DFT results

formula  system  theory  remark  polarisation switching barrier [meV per formula unit]  ΔE(reversed − initial), same dopant site occupancy [meV per formula unit]  spontaneous polarisation along c, taken as half the switched charge [μC cm⁻²]
O-deficient orthorhombic Pca2_1 HfO2 with uncompensated vacancies on 1.56% of the O sites  polarization flipped uniformly in a stress-free Hf32O63 cell, Pbcm route with oxygen moving to the other side of the cation planes  r²SCAN+rVV10  not checked against measurements  158.5  0.0  67.4